DFT results

| crystal | case | method | remark | result |
|---|---|---|---|---|
| substitutional C at the SiO2/Si(001) interface, Si site, abrupt interface model | 1.69×10¹⁴ cm⁻² | r2SCAN meta-GGA | energies inside the oxide are probably several eV too high; an idealized interface; this method failed its lab check | energy on the substitutional site in the interior of Si relative to the main interface site 0.86 eV; substitutional dopant energy in the sixth silicon atomic layer from the interface, referenced to the primary interface site 0.80 eV; relative energy (Si site in the 3rd Si atomic layer vs. main interface site) 0.82 eV; site energy when replacing a host atom in the second silicon atomic layer, with the main interface site taken as zero 0.00 eV; energy on the substitutional site in the first atomic layer of Si relative to the main interface site 4.08 eV; site energy when replacing silicon in the interior of SiO2, with the main interface site taken as zero 6.22 eV |
| O as an interstitial at the interface of TiN(001) on Si(001) | 1.35×10¹⁴ per cm² | HSE06 hybrid DFT | the contact is strongly strained; an idealized interface; the same calculation in r2SCAN failed its lab check | ΔE (main interface site → interstitial site in Si interior) 1.64 eV; energy of an interstitial at the interface relative to the main interface site 0.00 eV; energy difference, bulk interstitial in TiN minus principal interface site 5.50 eV |